Calculated properties

PBE predicts that B₃InP₂Sb₂ [Pm, No. 6] has an average of the 4 shortest interatomic distances from the B site of 2.110 Å. PBE predicts that AlBIn₂N₄ [Cm, No. 8] has an average of the 4 shortest interatomic distances from the B site of 1.750 Å. PBE gives Al₃B₃In₂N₈ [Pm, No. 6] an average of the 4 shortest interatomic distances from the B site of 1.705 Å. PBE gives Al₂BN₄Sc [Pm, No. 6] an average of the 4 shortest interatomic distances from the B site of 1.719 Å. PBEsol predicts that AlBInN₃ [P2₁, No. 4] has an average of the 4 shortest interatomic distances from the B site of 1.610 Å. PBEsol predicts that Al₇BN₈ [Cm, No. 8] has an average of the 4 shortest interatomic distances from the B site of 1.660 Å. PBE predicts that B₃P₂Sb [Cc, No. 9] has an average of the 4 shortest interatomic distances from the B site of 2.077 Å. PBEsol gives AsB₂In₂P₃ [Pm, No. 6] an average of the 4 shortest interatomic distances from the B site of 2.127 Å. PBEsol predicts that AsB₂In₄P₃Sb₂ [Cm, No. 8] has an average of the 4 shortest interatomic distances from the B site of 2.045 Å. PBEsol predicts that Al₂B₃NP₄ [Cm, No. 8] has an average of the 4 shortest interatomic distances from the B site of 2.161 Å. PBE gives B3AlAs2Bi2 [Cm] an average of the 4 shortest interatomic distances from the B site of 2.286 Å.